We ran HSE06 on Al6Ge2Mn (space group #189) and found that its lowest q = 0 optical phonon frequency ν_opt (minus sign if imaginary) is 103.3 cm-1.

We ran PET-OMAD-S (machine-learned potential) on Ir2RhSe8 (space group P-1) and found that its lowest q = 0 optical phonon frequency ν_opt (minus sign if imaginary) is 79.04 cm-1.

We ran rVV10 on C8H6O4 (space group #2) (at 2 GPa) and found that its lowest q = 0 optical phonon frequency ν_opt (minus sign if imaginary) is 74.24 cm-1.

When CO6Si2 (space group #5) (+0.5% biaxial strain in the (001) plane) is calculated with PBEsol, the lowest q = 0 optical phonon frequency ν_opt (minus sign if imaginary) is 126.9 cm-1, the direction-averaged optical dielectric constant is 2.783 and the orientationally averaged refractive index in the long-wavelength limit is 1.668.

When InO6ScY2 (space group #148) is calculated with SevenNet-l3i5+D3(BJ) (machine-learned potential), the lowest q = 0 optical phonon frequency ν_opt (minus sign if imaginary) is 151.9 cm-1.

We ran LDA on Al2CdZr (space group #123) and found that its lowest q = 0 optical phonon frequency ν_opt (minus sign if imaginary) is 127.6 cm-1.

We ran r2SCAN on Au3Li3Mn2 (space group #47) (remark: not the ground state) and found that its lowest q = 0 optical phonon frequency ν_opt (minus sign if imaginary) is 24.01 cm-1.

We ran PBEsol on Mo2Co (space group I4/mcm) and found that its lowest q = 0 optical phonon frequency ν_opt (minus sign if imaginary) is 109.4 cm-1.

We ran SevenNet-l3i5 (machine-learned potential) on Ba2SrIrS6 (space group Fm-3m) and found that its lowest q = 0 optical phonon frequency ν_opt (minus sign if imaginary) is -106.8 cm-1.

When Al3Co2Ir2Pt (space group #25) is calculated with MACE-MPA-0 (machine-learned potential), the lowest q = 0 optical phonon frequency ν_opt (minus sign if imaginary) is -36.69 cm-1.

When NiAs-type PdTe is calculated with PBEsol, the lowest q = 0 optical phonon frequency ν_opt (minus sign if imaginary) is 77.96 cm-1.

When As4BiIn8P2Sb (space group #121) is calculated with PET-OMat-S (machine-learned potential), the lowest q = 0 optical phonon frequency ν_opt (minus sign if imaginary) is 30.35 cm-1.

When NTiW (space group #129) is calculated with SevenNet-l3i5 (machine-learned potential), the lowest q = 0 optical phonon frequency ν_opt (minus sign if imaginary) is 89.13 cm-1.

We ran SevenNet-0 (machine-learned potential) on LaMnPdSb2 (space group #129) and found that its lowest q = 0 optical phonon frequency ν_opt (minus sign if imaginary) is -29.47 cm-1.

When Ag2BaS3SeSi (space group #1) is calculated with MACE-MPA-0 (machine-learned potential), the lowest q = 0 optical phonon frequency ν_opt (minus sign if imaginary) is 36.97 cm-1.

We ran HISS on N2PbZr (space group #166) and found that its lowest q = 0 optical phonon frequency ν_opt (minus sign if imaginary) is -138.1 cm-1.